- CH3OH adsorbed on Si-terminated Mo3Si(110): rev-vdW-DF2 (remark: this method missed its lab check on binding energies) ΔG of adsorption at 200 °C and a pressure of 10 Pa, harmonic adsorbate model 0.48 eV, ΔG of adsorption at 300 °C and a pressure of 10 Pa, harmonic adsorbate model 0.72 eV, ΔG of adsorption at 400 °C and a pressure of 10 Pa, harmonic adsorbate model 0.95 eV
- O2 adsorbed on Al-terminated RuAl(100): optB88-vdW//rev-vdW-DF2 (remark: the same calculation in rev-vdW-DF2 missed its lab check on binding energies) ΔG of adsorption at 200 °C and a pressure of 10 Pa, harmonic adsorbate model -2.44 eV, ΔG of adsorption at 300 °C and a pressure of 10 Pa, harmonic adsorbate model -2.20 eV, ΔG of adsorption at 400 °C and a pressure of 10 Pa, harmonic adsorbate model -1.97 eV